{"formula": "gaseous NHF⁺", "case": "singlet, cation of: fluorohydridonitrogen", "xc": "ωB97X-D3(BJ)", "remark": "a ground state's spin is unsure", "harmonic wavenumber (mode 1 of 3 in ascending order) [cm-1]": 1344, "harmonic wavenumber (mode 2 of 3 in ascending order) [cm-1]": 1485, "harmonic wavenumber (mode 3 of 3 in ascending order) [cm-1]": 3081}